First-principles data

monoclinic Sc6As5Te (No. 12), neutral tellurium-on-scandium antisite defect (site 2 of 2), periodic cell with 36 atoms
functional: HSE06 hybrid DFT
density of states within about 0.4 eV of the Fermi level: 0.235 states/eV per atom